Computed values

compound & space group & method & calculated band gap E$_{g}$ [eV] \\
\hline
trigonal Cs$_{6}$OTeS & No. 156 & DFT (LDA) & 1.57 \\
orthorhombic CaO$_{2}$ & No. 71 & DFT-r2SCAN & 2.57 \\